formula  symmetry  case  method  remark  result  experiment
Rb2NaRhCl6  P-3m1  -  DFT-PBEsol  -  bulk modulus 11 GPa  -
Ca3Au4Sn  R-3m, No. 166  indium-for-gold substitution (14-fold site), sublattice concentration 1/16  r2SCAN+SOC  -  density of states within about 0.4 eV of the Fermi level 0.372 states/eV per atom  -
Mg5ZnO6  P-3m1  neutral Mg vacancy (site 2 of 3), 48-atom cell  DFT-r2SCAN  -  mean outward shift of the defect site's first shell of neighbours 0.110 Å; largest shift of a host atom 0.110 Å  -
Ti  R-3m, No. 166  (11-20) slab, 4.3 Å thick film  DFT-r2SCAN  -  surface energy 2.00 J/m²  Ti (P63/mmc): mean surface energy = 1.7 J/m²
Hf4O  R-3  neutral H interstitial, 30-atom cell, O-rich  AM05  doubtful: it includes the strain energy of another functional's geometry  formation energy -0.40 eV  -
Mn8Si  I4/mmm, No. 139  -  DFT-r2SCAN  -  density of states within about 0.2 eV of the Fermi level 1.123 states/eV per atom; shear modulus (Hill average) 101.9 GPa; Young's modulus (Hill average) 273.4 GPa; elastic constant C11 445.5 GPa; elastic constant C12 165.2 GPa; elastic constant C13 253.5 GPa  -
MgSc3Ni2  P4/mmm, No. 123  (110) slab, 4.4 Å thick film  DFT (LDA)  doubtful: it includes the strain energy of another functional's geometry  surface energy 1.28 J/m²  -
K2RbTlCd2Si2S8  P222, No. 16  -  DFT-HSE06  -  mean distance from Rb to its 14 nearest neighbours 3.551 Å  -